PBE+rVV10L predicts that the (100) surface of alpha-PbO2-type SnO2 (d_slab = 7.2 Å) (remark: doubtful: it includes the strain energy of another functional's geometry) has an E_surf of 1.7 J m-2.
SevenNet-l3i5 (machine-learned potential) predicts that the (11-20) surface of trigonal In2CO [#156] (d_slab = 5.5 Å) has an E_surf of 1.0 J m-2.
DFT-PBE gives the (11-20) surface of hexagonal NaNbSeS [#187] (d_slab = 6.8 Å) (remark: doubtful: it includes the strain energy of another functional's geometry) an E_surf of 1.1 J m-2.
DFT-PBEsol gives the (110) surface of RuIrZnSn [P4mm] (6.6 Å film) an E_surf of 1.6 J m-2.
PET-OMat-S (machine-learned potential) predicts that the (110) surface of cubic VCo2Sn [#225] (d_slab = 8.4 Å) has an E_surf of 1.4 J m-2.
PBE+D3(BJ) gives the (11-20) surface of trigonal LaAgZnAs2 [#156] (d_slab = 8.6 Å) (remark: doubtful: it includes the strain energy of another functional's geometry) an E_surf of 1.0 J m-2.
DFT-PBEsol predicts that the (100) surface of tetragonal Cu2CdTiS4 [#121] (d_slab = 8.2 Å) has an E_surf of 0.8 J m-2.
DFT-PBEsol gives the (100) surface of tetragonal Li2CaSiO4 [#121] (d_slab = 5.0 Å) an E_surf of 1.0 J m-2.